Computed values

conversion of WCl5(g) + 5/4 Si2H6(g) into W(s) + 5/2 SiCl2(g) + 15/4 H2(g) by CCSD(T) with measured sublimation enthalpies -> enthalpy change of the reaction at 298 K -0.39 eV
the reaction 9 Cu(P(CH3)3)Cp(g) + 7 Al(CH3)3(g) → Cu9Al4(s) + 3 Al(CH3)2Cp(g) + 6 CpH(g) + 9 P(CH3)3(g) + 15/2 C2H4(g) + 9/2 H2(g) by CCSD(T) with measured sublimation enthalpies and rev-vdW-DF2's formation energy of the solid -> enthalpy change of the reaction at 298 K 5.83 eV
the reaction 5 TiCpCl3(g) + 31/2 Si2H6(g) → Ti5Si3(s) + 5 cyclo[CH(SiH3)CHCHCHCH](g) + 15/2 SiCl2(g) + 8 H2(g) + 31/2 SiH4(g) by CCSD(T) with measured sublimation enthalpies and rev-vdW-DF2's formation energy of the solid -> enthalpy change of the reaction at 298 K 13.14 eV
overall reaction TiF4(g) + Si2Cl6(g) + 5H2(g) = TiSi2(s) + 6HCl(g) + 4HF(g) by CCSD(T) with measured sublimation enthalpies and rev-vdW-DF2's formation energy of the solid -> enthalpy change of the reaction at 298 K 7.40 eV
reaction Ru(acac)2(CO)2(g) + Al(CH3)3(g) → RuAl(s) + 9/4 CHCCCH(g) + 6 CO(g) + 37/4 H2(g), acac: acetylacetonate by ωB97M-V with measured sublimation enthalpies and rev-vdW-DF2's formation energy of the solid (remark: this method missed its lab check) -> enthalpy change of the reaction at 298 K 15.19 eV
reaction CoH(PF3)4(g) + 2 SiH2Cl2(g) → CoSi2(s) + 4 PF3(g) + 1/2 H2(g) + 4 HCl(g) by ωB97M-V with measured sublimation enthalpies and rev-vdW-DF2's formation energy of the solid (remark: this method missed its lab check) -> enthalpy change of the reaction at 298 K 2.29 eV
the reaction Ti(CH3)2Cp2(g) + 2 (CH3)3CNH2(g) → Ti(s) + 2 CpH(g) + 2 CH3C(CH3)NH(g) + 4 CH3(g) by ωB97M-V with measured sublimation enthalpies (remark: this method missed its lab check) -> enthalpy change of the reaction at 298 K 10.37 eV
the reaction Ru(dmpd)2(g) + 7/6 O2(g) → Ru(s) + 11/6 Hdmpd(g) + 7/6 CO2(g), Hdmpd: 2,4-dimethyl-1,3-pentadiene, dmpd: 2,4-dimethylpentadienyl by CCSD(T) with measured sublimation enthalpies -> enthalpy change of the reaction at 298 K -5.69 eV
overall reaction Ta(CH3O)5(g) + (9/2) Al(CH3)3(g) = Al3Ta(s) + (3/2) Al(CH3O)(CH3)2(g) + (7/2) CO(g) + (21/2) CH4(g) by CCSD(T) with measured sublimation enthalpies and rev-vdW-DF2's formation energy of the solid -> enthalpy change of the reaction at 298 K -1.46 eV
reaction Cu(hfac)(vtms)(g) + 1/2 CH3CH2OH(g) → Cu(s) + Hhfac(g) + vtms(g) + 1/2 CH3CHO(g), Hhfac: hexafluoroacetylacetone (enol), hfac: hexafluoroacetylacetonate, vtms: vinyltrimethylsilane, SiC5H12 by ωB97M-V with measured sublimation enthalpies (remark: this method missed its lab check) -> enthalpy change of the reaction at 298 K 0.36 eV
the reaction MoCp2Cl2(g) + 10/9 O3(g) → Mo(s) + 4/3 CpH(g) + 10/3 CO(g) + 2 HCl(g) by ωB97M-V with measured sublimation enthalpies (remark: this method missed its lab check) -> enthalpy change of the reaction at 298 K -6.18 eV
reaction WO2Cl2(g) + 5/3 Si3H8(g) → WSi2(s) + SiCl2(g) + 2 SiO(g) + 20/3 H2(g) by CCSD(T) with measured sublimation enthalpies and rev-vdW-DF2's formation energy of the solid -> enthalpy change of the reaction at 298 K 0.96 eV
reaction Cu(hfac)(vtms)(g) + 2 Al(C2H5)3(g) → CuAl(s) + Al(C2H5)2(hfac)(g) + vtms(g) + 2 C2H4(g) + 2 C2H6(g), hfac: hexafluoroacetylacetonate, vtms: vinyltrimethylsilane, SiC5H12 by ωB97M-V with measured sublimation enthalpies and rev-vdW-DF2's formation energy of the solid (remark: this method missed its lab check) -> enthalpy change of the reaction at 298 K -2.19 eV
the reaction Co(acac)2(g) + 16 H2O(g) → Co(s) + 10 CO2(g) + 23 H2(g), acac: acetylacetonate by ωB97M(2) with measured sublimation enthalpies (remark: the same calculation in ωB97M-V missed its lab check) -> enthalpy change of the reaction at 298 K 7.18 eV
reaction 2 Co(acac)2(g) + 7 SiCl4(g) → Co2Si(s) + 6 SiCl2(g) + 6 C2H2(g) + 8 CO(g) + 16 HCl(g), acac: acetylacetonate by ωB97M-V with measured sublimation enthalpies and rev-vdW-DF2's formation energy of the solid (remark: this method missed its lab check) -> enthalpy change of the reaction at 298 K 41.76 eV
gas-to-solid reaction forming one MoSi2(s) from MoBr4(g) and 6 Si2Cl6(g), with 4 SiBrCl3(g) and 6 SiCl4(g) as by-products by ωB97M(2) with measured sublimation enthalpies and rev-vdW-DF2's formation energy of the solid (remark: the same calculation in ωB97M-V missed its lab check) -> enthalpy change of the reaction at 298 K -5.42 eV
reaction Ir(C2H4)2(acac)(g) + 9/4 CH3OH(g) → Ir(s) + 2 CH2CO(g) + 9/4 CO(g) + 5 CH4(g), acac: acetylacetonate by CCSD(T) with measured sublimation enthalpies -> enthalpy change of the reaction at 298 K -0.13 eV
the reaction Pt(CH3)3Cp(g) + 8 NH3(g) → Pt(s) + 8 HCN(g) + 15 H2(g) by ωB97M(2) with measured sublimation enthalpies (remark: the same calculation in ωB97M-V missed its lab check) -> enthalpy change of the reaction at 298 K 12.96 eV
reaction Cu(P(CH3)3)(acac)(g) + 3/2 [AlCl3]2(g) + 7/2 H2(g) → CuAl2(s) + Al(acac)Cl2(g) + P(CH3)3(g) + 7 HCl(g), acac: acetylacetonate by CCSD(T) with measured sublimation enthalpies and rev-vdW-DF2's formation energy of the solid -> enthalpy change of the reaction at 298 K 6.43 eV
reaction 5 MoO2Cl2(g) + 11 Si2Cl6(g) + 10 H2(g) → Mo5Si3(s) + 19 SiCl4(g) + 10 H2O(g) by CCSD(T) with measured sublimation enthalpies and rev-vdW-DF2's formation energy of the solid -> enthalpy change of the reaction at 298 K -16.37 eV
reaction Ni(CH2CHCH2)Cp(g) + 21 O3(g) → Ni(s) + 8 CO2(g) + 21 O2(g) + 5 H2O(g) by ωB97M(2) with measured sublimation enthalpies (remark: the same calculation in ωB97M-V missed its lab check) -> enthalpy change of the reaction at 298 K -84.43 eV
reaction Rh(EtCp)(CO)2(g) → Rh(s) + cyclo[C(CHCH3)CHCHCHCH](g) + 2 CO(g) + 1/2 H2(g) by ωB97M-V with measured sublimation enthalpies (remark: this method missed its lab check) -> enthalpy change of the reaction at 298 K 1.44 eV
reaction 1/2 [ScI3]2(g) + 5/2 SiH3N(CH3)2(g) → ScSi(s) + 5/2 CH3NCH2(g) + 3/2 SiI2(g) + 5 H2(g) by CCSD(T) with measured sublimation enthalpies and rev-vdW-DF2's formation energy of the solid -> enthalpy change of the reaction at 298 K 6.70 eV
reaction 2 Ni(iPr-dad)2(g) + 3 [Al(CH3)2Cl]2(g) → Ni2Al3(s) + 3/2 AlCl3(g) + 3/2 AlCl(g) + 12 CH3CCH(g) + 8 HCN(g) + 22 H2(g), iPr-dad: 1,4-diisopropyl-1,4-diazabutadiene by ωB97M-V with measured sublimation enthalpies and rev-vdW-DF2's formation energy of the solid (remark: this method missed its lab check) -> enthalpy change of the reaction at 298 K 42.10 eV